[r2SCAN meta-GGA] amorphous In-Ga-Zn oxide (In:Ga:Zn = 1:1:4), In atom (bonded to 5 O; 3.25 Å from the defect) at interstitial H (charge +1; as a hydroxyl; nearest metals Zn at 2.3 Å, Ga at 2.4 Å, Ga at 2.7 Å, Zn at 2.8 Å and Zn at 3.2 Å) (remark: not checked against measurements; a learned potential made the glass; includes a lasting rearrangement of the glass; without the cell's charged background, about 0.2 eV higher per unit of positive charge; with the core hole its sign may differ): initial-state In 1s core-level shift (CLS) from the mean In binding energy in the defect-free film = -0.03 eV, initial-state In 1s core-level binding energy shift relative to the same atom in the defect-free structure = -0.20 eV
[r2SCAN with HSE06 band edges] B4 ZnO, Ce_Zn, each chemical potential set to the energy per atom of the pure element (remark: not checked against measurements): defect formation energy at mid-gap = -4.77 eV, equilibrium charge state for a mid-gap Fermi level = 2 e
[scalar-relativistic r2SCAN] an isolated pair of neutral Hf and Au atoms, lowest electronic state found: energy of the next electron configuration found above the lowest at 2 Å separation = 0.20 eV, energy of the next electron configuration found above the lowest at 2.2 Å separation = 0.15 eV
[r2SCAN-D4//ωB97X-D3(BJ)] gaseous Si2F6, name: hexafluorodisilane (remark: this method's mean absolute error is over its lab check's limit): ionization energy without geometry relaxation = 12.41 eV, adiabatic electron affinity EA_ad = 0.73 eV
[r2SCAN-D4//ωB97X-D3(BJ)] gas-phase ion-pair production with cation rearrangement (e⁻ + ZnCl(NSi₂H₆) → ZnCl⁻ + NSi₂H₆⁺ + e⁻) (remark: not checked against measurements): thermodynamic threshold (T = 0 K) = 7.62 eV
[PBE0-D3(BJ) on r2SCAN+rVV10 geometries] hydrogenated amorphous silicon carbonitride (SiCN:H) with 21% H (modelled as Si46N32C26H28), one CH4 molecule, at one cell's bottleneck, in a ring of 10 Si, 4 C and 6 N atoms, centred 1.18 Å from the nearest atom of the undisturbed glass, closest contact H to H 1.65 Å (remark: not checked against measurements; the glass is a bond-switching model; for the intact gas, which may also react with the glass): bottleneck energy of the easiest permeation path through the glass, relative to the permeant in vacuum = 2.63 eV, E_a for diffusion (highest transition state on the easiest route through the glass vs. the most stable site) = 2.55 eV
[r2SCAN+rVV10 with PBEsol's Born charges and ε∞] perovskite SrTiO3 with 1 Hf for Ti in 4 formula units, (111) film at +2% biaxial strain, space group P1, pseudocubic axes a ≤ b ≤ c, single domain at 0 K and fixed strain (remark: this method missed its lab check; for one orientation of the dopants; the cell is polar, so this may be a frozen ferroelectric's response; omits the quantum motion that keeps real SrTiO3 non-polar): average total (electronic + ionic) dielectric constant = 61.2, total (electronic + ionic) out-of-plane dielectric constant = 64.2, static κ along the a axis = 69.1, static dielectric tensor component ε_bb = 70.0, static permittivity parallel to the c axis = 44.6
[r2SCAN on HSE06 geometries] low quartz (SiO₂), nearest-neighbor B_Si–Cuᵢ pair, charge +1, spin 1/2, about C1 symmetry, nucleus: O with 1 B at 1.59 Å, 1 Si at 1.65 Å and 1 Cu at 1.84 Å, 1.84 Å from the atom with the most spin (remark: in a test radical the isotropic part was over 25% off the all-electron value): a_iso(¹⁷O) = -34.8 MHz, ¹⁷O anisotropic hfi parameter (A∥ − a)/2 = -20.1 MHz
[r2SCAN meta-GGA] Ni₂Al₃ (P-3m1), Si_Al, Al 2d site: relaxation volume in a 180-site supercell = -3.4 Å³, separation between the defect atom and its nearest Ni neighbour = 2.36 angstrom, Bader charge on the Si point-defect atom = -0.20 e
[r2SCAN-D4/SMD//B3LYP-D4] GeF₃-SiH₃ + H₂O₂ reaction in water (Ge–Si bond oxidation, cluster model of SiGe), 3 more waters included explicitly, 1 mol dm⁻³ etchant, oxidation proceeds stepwise (remark: this method missed its lab check; the change with temperature is unreliable; another path, with a much lower barrier, may be taken instead; ωB97M-V's barriers for Ge and SiGe are far above those from measured etch rates): log₁₀(k_TST/s⁻¹) per bond (80 °C, [etchant] = 1 M) = 7.4
[PBEsol on r2SCAN geometries] ZrN (Fm-3m), Cu migration by the vacancy mechanism, on N's site, paired with a vacancy of N, rich limits set by the pure elements or spontaneous vacancies, ignoring other compounds (remark: the same calculation in r2SCAN missed its lab check; diffusion in real samples may be far faster): Zr-rich activation energy for diffusion via equilibrium vacancies = 2.98 eV, N-rich activation energy for diffusion via equilibrium vacancies = 5.95 eV
[a collision-limit estimate on PBE0-D3(BJ)] gas-phase reaction Ni(dmae)2 → Ni(dmae) + dmae, dmae: 2-dimethylaminoethoxo (remark: not checked against measurements; a ground state's spin is unsure): log10 of the upper limit to the high-pressure-limit rate constant (s⁻¹) at 200 °C = -22.5, log10 of the upper limit to the high-pressure-limit rate constant (s⁻¹) at 300 °C = -14.6, log10 of the upper limit to the high-pressure-limit rate constant (s⁻¹) at 400 °C = -9.1
[r2SCAN meta-GGA] amorphous indium gallium oxide with an atomic In:Ga ratio of 1:1, In atom (bonded to 5 O; 2.07 Å from the defect) at an O vacancy (charge +2; the missing O was bonded to 1 In and 2 Ga; nearest metals Ga at 1.7 Å, Ga at 1.8 Å, In at 2.1 Å, Ga at 3.0 Å and Ga at 3.2 Å) (remark: such values missed their lab check, which had only other elements; a learned potential made the glass): C_Q (e²qQ/h) of ¹¹⁵In = -296 MHz, asymmetry η_Q of the quadrupole coupling tensor = 0.74
[ωB97X-D3(BJ)] intermediate in the gas-phase exchange of ligands between GaF₃ and Al(CH₃)₂Cl to give GaClF₂ and Al(CH₃)₂F, spin multiplicity 1, containing both the breaking and the forming bonds: Al-F bond distance (bond that forms during the reaction) = 1.82 angstrom, Mayer bond order for the aluminum–fluorine bond established in the course of the reaction = 0.59
[PBEsol + defect scattering theory] OsSi (Pm-3m), Os on Si's site (remark: not checked against measurements; spin-orbit coupling would change it): residual resistivity increase per at.% of defects, dilute limit = 36.7 μΩ cm per at.%
[HSE06 hybrid DFT] monoclinic HfO₂, Cuᵢ (remark: a lower state may be missing; a further charge may be stable; this method missed its lab check): most positive thermodynamically stable charge state = 3 e, lower limit of the stable charge states = -1 e